the BH₃ adsorption complex on clean Mo(110) (0.89 intact molecules per nm²) was studied in vdW-DF2, where its d_min(B_ads-Mo_surf) equals 2.36 Å.